Calculations on monoclinic Sm<sub>2</sub>CoAlO<sub>6</sub> (space group P2<sub>1</sub>/c, monoclinic) with r2SCAN+U yield a share of the heat-carrying phonons' scattering that is by four-phonon collisions at 300 K by the Boltzmann equation in r2SCAN+U of 4 %, a lattice thermal conductivity in its best direction at 300 K by the Boltzmann equation in r2SCAN+U of 8.20 W/(m K), a free path beyond which half of the heat is carried at 300 K by the Boltzmann equation in r2SCAN+U of 104.8 nm and a mean lattice thermal conductivity with one isotope of each element at 300 K by the Boltzmann equation in r2SCAN+U of 7.83 W/(m K).